Calculated properties

Calculations on In2SbBi (P4mm, no. 99) (under 1.5 GPa pressure) with PBE+D3(BJ) yield a lattice parameter along the a axis of 4.853 Å, a unit-cell parameter c of 4.679 Å, a ρ_calc of 8.445 g/cc, an average nearest-neighbour interatomic distance of 3.062 Å, a shortest bond length from Bi to its first coordination sphere of 3.101 Å and a longest Bi–neighbour distance in the first coordination sphere of 3.101 Å. Calculations on Co6HfZr2Si6 (cobalt hafnium zirconium silicide) (C2/m, no. 12) with PBE yield a lattice parameter along the a axis of 10.34 Å, a lattice constant b of 3.738 Å, a unit-cell parameter c of 11.21 Å, a ρ_calc of 7.255 g/cc, an average nearest-neighbour interatomic distance of 2.368 Å and a cell angle beta (conventional cell) of 111.2 degrees. With PBEsol, we obtain for ordered Mg0.4Zn0.6O (R3m, no. 160) a lattice parameter along the a axis of 3.232 Å, a unit-cell parameter c of 39.31 Å, a ρ_calc of 4.549 g/cc, an average nearest-neighbour interatomic distance of 1.970 Å, a shortest bond length from O to its first coordination sphere of 1.964 Å and a longest O–neighbour distance in the first coordination sphere of 1.985 Å. Calculations on ordered Ge0.75Si0.25 (P3m1, no. 156) (uniaxial [11-20] strain of +1.2%) with PBEsol yield a lattice parameter along the a axis of 3.961 Å, a unit-cell parameter c of 19.56 Å, a ρ_calc of 4.575 g/cc, an average nearest-neighbour interatomic distance of 2.426 Å, a shortest bond length from Ge to its first coordination sphere of 2.419 Å and a longest Ge–neighbour distance in the first coordination sphere of 2.473 Å. With PBEsol, we obtain for gamma-copper(I) bromide a lattice parameter along the a axis of 5.589 Å, a ρ_calc of 5.457 g/cc, an average nearest-neighbour interatomic distance of 2.420 Å, a shortest bond length from Br to its first coordination sphere of 2.420 Å and a longest Br–neighbour distance in the first coordination sphere of 2.420 Å. In the lab, it shows a = 5.68 Å (cubic) and a density of 5.132 g/cm³ (γ, 289 K, pycnometry). Calculations on BaZrO3 (barium zirconate) (I4/mcm, no. 140) (uniaxial [001] strain of -1.5%) with PBEsol yield a lattice parameter along the a axis of 5.934 Å, a unit-cell parameter c of 8.256 Å, a ρ_calc of 6.320 g/cc, an average nearest-neighbour interatomic distance of 2.242 Å and an average transverse strain of 0.389 %. Measurements on unstrained BaZrO3 (cubic, Pm-3m) find a density of 6.26 g/cm³ (theoretical density). Calculations on WSiC2 (P3m1, no. 156) ((0001) plane strained biaxially by -1%) with PBE yield a lattice parameter along the a axis of 3.073 Å, a unit-cell parameter c of 11.23 Å, a ρ_calc of 8.533 g/cc, an average nearest-neighbour interatomic distance of 1.928 Å, a shortest bond length from Si to its first coordination sphere of 1.875 Å and a longest Si–neighbour distance in the first coordination sphere of 1.931 Å. Calculations on ordered Sn0.375Si0.625 (R3m, no. 160) ((0001) plane strained biaxially by +1.6%) with LDA yield a lattice parameter along the a axis of 4.182 Å, a unit-cell parameter c of 40.01 Å, a ρ_calc of 4.082 g/cc, an average nearest-neighbour interatomic distance of 2.443 Å, a shortest bond length from Si to its first coordination sphere of 2.331 Å and a longest Si–neighbour distance in the first coordination sphere of 2.587 Å. Calculations on In2Al4N5P (P3m1) with PBEsol yield a lattice parameter along the a axis of 3.352 Å, a unit-cell parameter c of 16.59 Å, a ρ_calc of 4.511 g/cc, an average nearest-neighbour interatomic distance of 1.956 Å, a shortest bond length from Al to its first coordination sphere of 1.865 Å and a longest Al–neighbour distance in the first coordination sphere of 2.010 Å. Calculations on Nb4VSe8 (niobium vanadium selenide) (P6_3/mmc, no. 194) (under 8 GPa pressure) with r²SCAN yield a lattice parameter along the a axis of 6.810 Å, a unit-cell parameter c of 12.31 Å, a ρ_calc of 7.080 g/cc, an average nearest-neighbour interatomic distance of 2.507 Å, a shortest bond length from Se to its first coordination sphere of 2.464 Å and a longest Se–neighbour distance in the first coordination sphere of 2.587 Å. As measured, Nb4VSe8 (Co1/4NbSe2 type, P63/mmc) at ambient pressure has c = 12.66 Å (powder). With PBEsol, we obtain for ordered Ge0.25Si0.75 (R3m, no. 160) a lattice parameter along the a axis of 3.880 Å, a unit-cell parameter c of 38.01 Å, a ρ_calc of 3.155 g/cc and an average nearest-neighbour interatomic distance of 2.366 Å. With rev-vdW-DF2, we obtain for Ti3ReSe8 (titanium rhenium selenide) (P-6m2, no. 187) (under 0.5 GPa pressure) a lattice parameter along the a axis of 3.442 Å, a unit-cell parameter c of 24.77 Å, a ρ_calc of 6.283 g/cc, an average nearest-neighbour interatomic distance of 2.555 Å and a ⟨dNN⟩ (Se site, 3-fold coordination) of 2.557 Å.